With r2SCAN+rVV10, we obtain for HBr adsorbed at the bare WC(0001) surface terminated by W atoms (adsorbed without dissociation, 1.14/nm²) (remark: at best metastable, as a reacted form is lower in r2SCAN+rVV10) a net Bader charge on the adsorbate of -0.01 e and a work function change on adsorption of -0.64 eV. Calculations on the band of the rock of NH2 bonded to Hf and Si (mixed with the Si-N stretch of NH2 bonded to Hf and Si; one mode per cell) at the reacting site before the step N-HfCl(NH2)2* + NH3 → N-Hf(NH2)3* + HCl (earlier: HfCl4 binds at N-H and loses Cl as HCl, then NH3 replaces the grafted group's Cl with NH2, releasing HCl (twice)) on (0001) surface of β-Si3N4 bearing 6.0 NH2 and 6.0 NH per square nanometer (1.5 nm² supercell) with PBEsol (remark: such values missed their lab check in r2SCAN+rVV10; less sure, as it couples to atoms that were held) yield a harmonic wavenumber of 820 cm-1. Calculations on the reaction of the HF2⁻ anion with SiF3–OSiH3 (model compound for SiO2) that cleaves the Si–O linkage in water (associative path, 1 extra explicit water, 1 M etchant) with DLPNO-CCSD(T)/CBS//B3LYP-D4 plus ωB97M-V/SMD solvation (remark: this method missed its lab check; with so few waters the barrier may be far off) yield a Gibbs energy barrier at 25 °C (largest rise from the reactants or any minimum reached first) of 31.6 kJ/mol and a log10 of the Eyring rate per bond in s⁻¹ (25 °C, 1 mol/L of etchant) of 7.3. With r2SCAN ΔSCF, we obtain for the vacancy-hydrogen pair (V_Zn–H_i) in zinc selenide (charge -1, atom: Se with 1 H at 1.48 Å and 3 Zn at 2.50 to 2.51 Å, 1.5 Å from the defect) (remark: such values missed their lab check, which had only other elements) a core-level Se 3d binding-energy shift (relative to the perfect crystal) of 0.66 eV, an initial-state part of the Se 3d shift (relative to the perfect crystal) of 0.44 eV and a final-state (screening) part of the Se 3d shift (relative to the perfect crystal) of 0.22 eV. With RPBE on r2SCAN geometries, we obtain for one impact of a neutral 15 eV Ar atom on amorphous SiO2 with 4.1 Si-CH3 per nm² (incident along the normal, aimed at a point 0.1 Å from the highest Si atom, on a line that passes 1.28 Å from H 1.7 Å above the top and 1.40 Å from C 0.8 Å above the top, slab at 0 K, at the moment of the greatest force on the projectile) (remark: not checked against measurements; one trajectory, not a mean; a learned potential made the glass) a potential energy (relative to the slab at rest and the projectile far away) of 8.93 eV. With LAK on r2SCAN geometries, we obtain for a Zn atom (with a share of the trapped electrons; neighbours O at 1.92, 2.08 and 2.21 Å; nearest metal Ga at 2.47 Å; 2.64 Å from the defect) at interstitial H (charge -1; as a hydroxyl; nearest metals Ga at 2.3 Å, Zn at 2.6 Å, In at 2.7 Å, Ga at 2.8 Å and In at 2.8 Å) in amorphous oxide with a metal composition of In:Ga:Zn = 3:1:2 (remark: such values missed their lab check; a learned potential made the glass; it may ionize in a larger cell; metals trap two of the electrons, and in HSE06 such forms are almost never as stable as charge +1) a quadrupole coupling C_Q of ⁶⁷Zn of 29.1 MHz and a field-gradient asymmetry η of 0.70. Calculations on an O atom (in CH3O3S; bonded to S, and to Sn of the surface) of the adsorbed product of the step OH* + MeSO3H → O3SMe* + H2O on hydroxylated SnO2(110) surface of rutile carrying 4.7 terminal plus 4.7 bridging OH per nm² (0.78 nm⁻² coverage) with HSE06 ΔSCF on r2SCAN+rVV10 geometries (remark: its lab check passed, but had no case like this; the product may have lower forms) yield a core-level O 1s binding energy (from the vacuum level of the adsorbate-free surface, calibrated to one measured line) of 537.39 eV and a core-level O 1s binding-energy shift (relative to the substrate's own line) of 1.36 eV. Calculations on a Ga atom (bonded to 5 O; 3.58 Å from the defect) at an O vacancy with one H 2.9 Å away (charge -1; as H on metal; the missing O was bonded to 3 Ga; the metals nearest to the vacant site are Ga at 1.3 Å, Ga at 1.6 Å, Ga at 2.6 Å, Ga at 3.5 Å and Ga at 3.5 Å) in a-Ga2O3 with r2SCAN (remark: such values missed their lab check; a learned potential made the glass; metals trap two of the electrons) yield a quadrupole coupling C_Q of ⁷¹Ga of -11.2 MHz and a field-gradient asymmetry η of 0.64. With HSE06 on r2SCAN+rVV10 geometries, we obtain for layered hexagonal AlN alloyed with Y (33.3% of the cation sublattice), flat layers imposed (epitaxially strained to the (0001) plane of the wurtzite phase at +1% biaxial strain, single Al32Y16N48 SQS) (remark: not checked against measurements) an energy relative to the wurtzite film of 276.0 meV per formula unit. Calculations on the gas-phase protolysis SnH2(CH3)2 + H2 → SnH3(CH3) + CH4 with PW6B95-D3(BJ)//ωB97X-D3(BJ) yield a reaction enthalpy at 298 K of -36.5 kJ/mol. With r2SCAN, we obtain for rhenium [P63/mmc] (pure shear stress on the (0001) plane in the [2-1-10] direction) (remark: in r2SCAN the structure is unstable, or nearly so, even before it's strained) a volume change (at 1.4% shear strain) of 0.0 %, a volume change (at 3.5% shear strain) of 0.1 %, a volume change (at 7% shear strain) of 0.3 %, a volume change (at 10.5% shear strain) of 0.5 %, a volume change (at 12.2% shear strain) of 0.7 % and a volume change (at 13% shear strain) of 0.7 %. With HSE06, we obtain for the silicon-yttrium pair (Si_Al–Y_Al) in aluminum nitride (minimum-energy configuration at every charge state) (remark: not checked against measurements) a lowest principal value of the elastic dipole (positive if it expands the crystal) (charge +1, Fermi level at the valence band top) of 8.9 eV, a middle principal value of the elastic dipole (positive if it expands the crystal) (charge +1, Fermi level at the valence band top) of 12.4 eV and a highest principal value of the elastic dipole (positive if it expands the crystal) (charge +1, Fermi level at the valence band top) of 13.8 eV. With optB88-vdW//rev-vdW-DF2, we obtain for CCF3(a) → CCF2(a) + F(a) on the Ir(100) facet (remark: not checked against measurements) a reaction energy (each species adsorbed separately) of 0.26 eV. With PBEsol on rescaled r2SCAN geometries, we obtain for a freestanding 1.07-nm-thick (001)-oriented thin film of titanium disilicide [Fddd] (a < b < c, 5 atomic layers thick, ordered Cl adlayer on the top surface at 5.1 atoms/nm²) a density of states at the Fermi level (per atom of the conductor) of 0.324 states/(eV atom). Calculations on CH3N(CH2)CH2(a) → CH2N(CH2)CH2(a) + H(a) on the Pt(111) facet with harmonic transition-state theory on rev-vdW-DF2 (remark: this method missed its lab check on barriers) yield a log10 of the forward rate constant in s⁻¹ (200 °C) of 7.5, a log10 of the forward rate constant in s⁻¹ (300 °C) of 8.5, a log10 of the forward rate constant in s⁻¹ (400 °C) of 9.3 and a log10 of the backward rate constant in s⁻¹ (300 °C, per site at unit coverages) of 4.5. With HSE06, we obtain for Bi on Si's site next to a vacancy of Si in diamond cubic Si [Fd-3m] (in its lowest form at each charge) (remark: the spin is unsure) a relaxation volume (charge +1, Fermi level at the valence band top) of 2.4 Å³, a relaxation volume (charge +1, Fermi level at the conduction band bottom) of -0.4 Å³, a slope of the formation energy with tensile biaxial strain in the (001) plane (charge +1, Fermi level at the valence band top, minimum over orientations) of -23 meV/%, a slope of the formation energy with tensile biaxial strain in the (001) plane (charge +1, Fermi level at the valence band top, maximum over orientations) of -10 meV/%, a slope of the formation energy with tensile strain under uniaxial stress along [110] (charge +1, Fermi level at the valence band top, minimum over orientations) of -60 meV/% and a slope of the formation energy with tensile strain under uniaxial stress along [110] (charge +1, Fermi level at the valence band top, maximum over orientations) of 50 meV/%.